Simulation summary

compound & symmetry & theory & Curie temperature [K] & mean-field ordering temperature [K] & Curie–Weiss temperature [K] & magnon band width [meV] & quadratic spin-wave dispersion coefficient [meV Å²] & exchange stiffness parameter [pJ/m] \\
\hline
LaMnO$_6$Te & C2/c, monoclinic & r²SCAN+U & 4.0 & 6.4 & 6.4 & 1.5 & 3.1 & 0.04 \\